At the DFT-r2SCAN level, the (10-10) surface plane of TaN (P-62m, no. 189) (16.5 Å film) shows a vacuum work function of 4.58 eV. As measured, TaN (phase not stated) has a work function of 4.3 eV (film, approximate, gate metal).

According to r²SCAN+SOC, the (0001) surface of RhPt2Al4 (R-3m) (13.7 Å film) (remark: doubtful) has a vacuum work function of 4.27 eV.

According to WC, S substituting for O (site 2 of 2) in 9R-BaRuO3 (R-3m) (1 in 18) (remark: doubtful: it includes the strain energy of another functional's geometry) has a substitution energy E_sub of 2.40 eV.

According to DFT-r2SCAN, a two-dimensional crystal of InSb2Se (remark: doubtful) has a vacuum work function of 5.47 eV.

At the DFT-r2SCAN level, the (0001) surface plane of InCa3N3 (P63/m, no. 176) (10.0 Å film) shows an ionization potential (IP) of 4.11 eV.

At the optB86b-vdW level, Ni4CaO8 (R-3m, no. 166) shows an electronic density of states near the Fermi level (within about 0.4 eV) of 0.622 states/eV per atom, a spin polarization near the Fermi level of 35.69 % and a largest local spin magnetic moment μ_spin of 1.145 μB.

According to DFT-PBEsol, TiZr2HfS4O4 (C2, no. 5) (remark: doubtful: the cell and its end members may not have kept one structure) has a mixing enthalpy with respect to C222 HfZr2TiO8 and C222 HfZr2TiS8 of 196.7 meV atom⁻¹.

According to GAM, a film with its surfaces parallel to the (10-10) planes of Ag6CaSr2 (about 7 Å thick ({11-20} on the underlying hexagonal axes), with Cu for the outermost Ag) (remark: doubtful) has an electronic density of states near the Fermi level (within about 0.2 eV) of 0.400 states/eV per atom.

At the r²SCAN+rVV10 level, a neutral tantalum vacancy (site 2 of 2) in NbTaAsP (Cc, no. 9) (32-atom cell, from the pure elements) shows an E_form of 3.92 eV.

According to DFT-PBEsol, Sn2GaInCu12 (P-6m2, no. 187) has an electronic density of states near the Fermi level (within about 0.4 eV) of 0.291 states/eV per atom and a mixing enthalpy with respect to P-6m2 Cu6InSn and P-6m2 Cu6GaSn of 2.530 meV atom⁻¹.

According to PET-OMat-S (machine-learned potential), Co7Ni (Fm-3m) has a bulk modulus K of 170 GPa.

According to MACE-MPA-0 (machine-learned potential), PdCoV6 (Pm-3, no. 200) has a mean atomic volume of 13.1 Å³ per atom.

At the DFT-PBEsol level, copper replacing nickel in Al4NiCo2Ru (C2, no. 5) (1 in 4) shows an electronic density of states near the Fermi level (within about 0.4 eV) of 0.408 states/eV per atom, a net spin magnetisation per cell of 0.058 μB and a largest local spin magnetic moment μ_spin of 0.148 μB.

According to DFT-HSE06, the (010) surface plane of AlSr2GeP (P21/m, no. 11) (4.2 Å film) has a γ_surf of 0.57 J m⁻².

According to HSE12s, the (11-20) surface plane of PdLaSi (P63/mmc, no. 194) (6.3 Å film) has a computed band gap of 0.00 eV.

At the EV93 level, a neutral sulfur vacancy (site 2 of 5) in Zn7MgS5Se3 (Cm, no. 8) (32-atom cell) shows a computed largest Eg near the Fermi energy of 2.026 eV and a computed gap between the highest occupied and lowest unoccupied levels of 2.026 eV.